{"formula": "monoclinic La₂FeCoCGe₂(010)", "sg": "Cm, No. 8", "case": "8.0 Å film", "xc": "LDA", "remark": "doubtful: it includes the strain energy of another functional's geometry", "surface energy σ [J m⁻²]": 1.87}
{"formula": "CaNb2Ru3", "sg": "P4/mmm", "case": "W substituting for Nb, 1 in 8", "xc": "r²SCAN+rVV10", "ΔE_sub [eV]": 1.29}
{"formula": "rhombohedral NdOF(0001)", "case": "6.5 Å film", "xc": "PBEsol", "nearest-neighbor distance averaged over all atoms [angstrom]": 2.365, "extent of the slab's atomic coordinates along the surface normal [angstrom]": 4.683, "minimum atomic pair distance r_min [angstrom]": 2.333}
{"formula": "monoclinic Ni₂Au₂In", "sg": "C2/c, No. 15", "case": "Ag atom occupying an Au lattice site (next to 2 Au, 2 In and 6 Ni), 1 in 12", "xc": "AM05", "density of electronic states g(E) within roughly 0.4 eV on either side of the Fermi level [states/eV per atom]": 0.670}
{"formula": "orthorhombic GaBAs₂", "sg": "Fmm2, No. 42", "case": "neutral As-on-Ga antisite defect (site 2 of 2), 32-atom cell", "xc": "HSE06", "calculated width of the largest electronic gap close to EF [eV]": 0.770, "calculated HOMO-LUMO gap [eV]": 0.770}
{"formula": "cubic Pb₂AlBiO₆", "sg": "Fm-3m, No. 225", "xc": "BLYP+D3(BJ)", "max. Γ phonon freq. (computed cell) [cm^-1]": 659.2}
{"formula": "orthorhombic BaSr₂Zn₄", "sg": "Immm, No. 71", "xc": "r2SCAN", "mean atomic volume [Å³ per atom]": 30.1}
{"formula": "NiO2", "sg": "P63mc", "case": "sheet, 1 layer", "xc": "r²SCAN+D3(BJ)", "remark": "doubtful: two programs disagree under rVV10", "harmonic average of the effective mass of holes over crystal directions [m₀]": 3.707}
{"formula": "orthorhombic MgCoCrS₄", "sg": "Imma, No. 74", "case": "P atom occupying a S lattice site (next to 2 Co, 1 Cr and 1 Mg), 1 in 16", "xc": "r2SCAN", "calculated width of the largest electronic gap close to EF [eV]": 0.322}
{"formula": "FeVO4", "sg": "Pnc2", "case": "Ti substituting for Fe, 1 in 4", "xc": "r²SCAN+rVV10", "remark": "not the ground state; doubtful: it includes the strain energy of another functional's geometry", "ΔE_sub [eV]": -5.08}
{"formula": "Li3SbO4", "sg": "P2/c", "case": "(010) surface, 12.2 Å film", "xc": "HSE06", "ionization potential (IP) [eV]": 7.41}
{"formula": "tetragonal BaMgBiF(100)", "sg": "P4/nmm, No. 129", "case": "11.6 Å film", "xc": "r²SCAN+D3(BJ)-ATM", "surface energy σ [J m⁻²]": 0.74}
{"formula": "cubic MnRu₂As", "sg": "Fm-3m, No. 225", "case": "Fe atom occupying a Ru lattice site, 1 in 16", "xc": "r2SCAN", "ΔE_sub [eV]": 0.59}
{"formula": "monoclinic CoNi₄Cu₂", "sg": "C2/m, No. 12", "xc": "PET-OMat-S (machine-learned potential)", "G_VRH [GPa]": 81.03, "polycrystalline Young's modulus (Hill) [GPa]": 212.3, "max. Γ phonon freq. (computed cell) [cm^-1]": 270.2, "ΔH_mix relative to Co₅Cu₂ (C2/m) and Ni₅Cu₂ (C2/m) [meV atom⁻¹]": -4.039, "Poisson's ratio from the Hill-averaged bulk and shear moduli": 0.310, "longitudinal acoustic velocity (polycrystalline average) [km s⁻¹]": 5.706}
{"formula": "orthorhombic ZrAuAl₂(100)", "sg": "Cmcm, No. 63", "case": "10.2 Å film", "xc": "LDA", "density of electronic states g(E) within roughly 0.2 eV on either side of the Fermi level [states/eV per atom]": 0.676}
{"formula": "tetragonal Cu₄ZrS₄", "sg": "I-42m, No. 121", "xc": "HSE06", "mean atomic volume [Å³ per atom]": 18.8}